r2SCAN+rVV10 run on 2D MoS2 (one monolayer thick) after uptake of 5.7 O atoms per nm², in-plane supercell area: 1.40 nm2 (remark: a rebuilt layer, which a real surface needn't reach; from a provisional projection) finished: ICOHP(O-S), mean for added O bonded to 1 S = -14.57 eV, average O–S ICOBI of added O atoms coordinated to 1 S = 1.20